DFT results

SiH2(NMe2)2 adsorbed on bare cubic TaN(100), distorted, molecular adsorption, coverage 0.65 nm⁻²; r2SCAN+rVV10 (remark: this method missed its lab check; the thin slab distorts; the surface is metastable, as it has a lower form); energy of adsorption, negative when adsorption is favorable -3.10 eV
(benzene)(1,3-cyclohexadiene)ruthenium adsorbed on bare α-MoO3(010), coverage 0.77 per nm², intact; RPBE-D3//r2SCAN+rVV10 (remark: not checked against measurements; the gap nearly closes, so it's sensitive to the cell and method); energy of adsorption, negative when adsorption is favorable -1.07 eV
SiH2Cl2/a-SiO2 (2.1 OSiMe3 nm⁻², 2.1 OH nm⁻²), molecular adsorption, coverage 0.69 nm⁻²; HSE06-D3//r2SCAN+rVV10 (remark: not checked against measurements; distant slab atoms move, so it may depend on the cell's size; one small patch, and a learned potential made the glass; the surface is metastable, as it has a lower form); energy of adsorption, negative when adsorption is favorable -0.55 eV
N2H4 on Cl-terminated Si0.5Ge0.5(100)-(2×1), with one Cl per dimer atom, molecular adsorption, coverage 0.82 nm⁻²; HSE06-D3//r2SCAN+rVV10 (remark: not checked against measurements; one random arrangement of the alloy); energy of adsorption, negative when adsorption is favorable -0.64 eV
cyclo[CH2CH2CH2CH2CH2CH2]* on Si-terminated tetragonal MoSi2(112); rev-vdW-DF2 (remark: this method missed its lab check); E_ad (negative = bound) -0.46 eV; formation energy relative to CH4(g) and H2(g) 3.35 eV
SiMe3(NEt2) adsorbed on 4H-SiC(0001), with one OH on each top Si atom, coverage 1.02 per nm², intact; RPBE-D3//r2SCAN+rVV10 (remark: not checked against measurements; an idealized termination); energy of adsorption, negative when adsorption is favorable -0.57 eV
Ni(CO)4_ad on the NiAl(110) facet terminated by both Al and Ni and already bearing CH3 at a surface density of 3.2 nm⁻², slab area 0.94 × 10⁻¹⁴ cm² per cell; RPBE//rev-vdW-DF2 (remark: the same calculation in rev-vdW-DF2 missed its lab check on clean surfaces; it may split as it lands); E_ad (negative = bound) -0.21 eV
SiMe3(NMe2) adsorbed on bare anatase TiO2(101), molecular adsorption, coverage 0.86 nm⁻²; r2SCAN+rVV10 (remark: not checked against measurements); energy of adsorption, negative when adsorption is favorable -1.25 eV
HfCl4 on Mo(110) precovered with 0.5 ML O in threefold hollow sites, (2×1) cell, molecular adsorption, coverage 0.89 nm⁻²; vdW-DF2 (remark: not checked against measurements; at best metastable, as a reacted form is lower in r2SCAN+rVV10); energy of adsorption, negative when adsorption is favorable -1.59 eV
Ir(acac)3 adsorbed on Ir(111) precovered with 5.0 O per nm², 1.61 nm² cell, acac: acetylacetonate; r2SCAN+rVV10//rev-vdW-DF2 (remark: the same calculation in rev-vdW-DF2 missed its lab check on clean surfaces); E_ad (negative = bound) -2.50 eV; adsorption energy difference from the bare surface (positive if weaker) 0.56 eV
CH2CHCHCCH2 on the silicon-terminated PtSi(011) surface, Miller index referred to axes b < a < c; optB88-vdW//rev-vdW-DF2 (remark: the same calculation in rev-vdW-DF2 missed its lab check); E_ad (negative = bound) -2.93 eV; formation energy relative to CH4(g) and H2(g) 4.17 eV
SiHMe3 adsorbed on Si(100)-(2×1), with one F on each dimer atom, molecular adsorption, coverage 0.85 nm⁻²; r2SCAN+rVV10 (remark: not checked against measurements; at best metastable, as a reacted form is lower in r2SCAN+rVV10); energy of adsorption, negative when adsorption is favorable -0.44 eV
atomic Cl adsorbed on Ni/Si-terminated NiSi(010) (axes b < a < c); rev-vdW-DF2 (remark: this method missed its lab check); E_ad (negative = bound) -3.61 eV; formation energy relative to HCl(g) and H2(g) -1.34 eV
NH3 adsorbed on amorphous Al2O3 with 7.2 F per nm², coverage 0.90 per nm², intact; ωB97M-V//r2SCAN+rVV10 (remark: not checked against measurements; one small patch, and a learned potential made the glass; the surface is metastable, as it has a lower form; a bond of the surface opens); energy of adsorption, negative when adsorption is favorable -1.72 eV
atomic O adsorbed on bare zinc-blende ZnS(110), 0.82/nm² coverage; HSE06-D3//r2SCAN+rVV10 (remark: the same calculation in r2SCAN+rVV10 missed its lab check; a bond of the surface opens); energy of adsorption, negative when adsorption is favorable -2.81 eV; adsorption energy referenced to half a gas-phase O2 molecule -0.09 eV
H2 adsorbed on Ni-terminated δ-Ni2Si(100) (axes b < a < c); optB88-vdW//rev-vdW-DF2 (remark: the same calculation in rev-vdW-DF2 missed its lab check); E_ad (negative = bound) -0.52 eV
AlCl3 adsorbed on the clean Cu(110) surface, molecular adsorption, coverage 0.93 nm⁻²; vdW-DF2 (remark: the same calculation in r2SCAN+rVV10 missed its lab check; counts from the monomer, though the vapour can be largely dimers); energy of adsorption, negative when adsorption is favorable -1.09 eV
cod adsorbed on Ru(0001), cod: 1,5-cyclooctadiene; optB88-vdW//rev-vdW-DF2 (remark: the same calculation in rev-vdW-DF2 missed its lab check); E_ad (negative = bound) -2.04 eV; formation energy relative to CH4(g) and H2(g) 6.09 eV
Hf(NMe2)4 adsorbed on a free monolayer of WSe2, molecular adsorption, coverage 0.66 nm⁻²; rev-vdW-DF2//r2SCAN+rVV10 (remark: not checked against measurements); energy of adsorption, negative when adsorption is favorable -0.64 eV
GaMe3 adsorbed on hydroxylated monoclinic HfO2(-111), with 2.3 terminal OH, 2.3 bridging OH and 2.3 H2O per nm², molecular adsorption, coverage 0.76 nm⁻²; HSE06-D3//r2SCAN+rVV10 (remark: not checked against measurements; a bond of the surface opens); energy of adsorption, negative when adsorption is favorable -1.11 eV
N2H4 adsorbed on the Rh(111) surface precovered with 4.0 × 10^14 NH/cm², slab area 1.01 × 10⁻¹⁴ cm² per cell; r2SCAN+rVV10//rev-vdW-DF2 (remark: the same calculation in rev-vdW-DF2 missed its lab check on clean surfaces; the slab's lower magnetic state isn't used); E_ad (negative = bound) -1.40 eV; adsorption energy difference from the bare surface (positive if weaker) 0.36 eV
BuNH2 adsorbed on bare W(110), molecular adsorption, coverage 0.88 nm⁻²; r2SCAN+rVV10 (remark: this method missed its lab check); energy of adsorption, negative when adsorption is favorable -1.78 eV
MgCp2 adsorbed on bare C54-TiSi2(001), molecular adsorption, coverage 0.64 nm⁻²; r2SCAN+rVV10 (remark: not checked against measurements; partly dissociated, with a bond stretched by over 18%; the thin slab distorts; the surface is metastable, as it has a lower form); energy of adsorption, negative when adsorption is favorable -1.47 eV
BH2N(C(CH3)(NCH3))(CH3) adsorbed on Ni(111); r2SCAN+rVV10//rev-vdW-DF2 (remark: the same calculation in rev-vdW-DF2 missed its lab check); E_ad (negative = bound) -2.85 eV; E_f (vs. BH3(g), NH3(g), CH4(g), H2(g)) 0.93 eV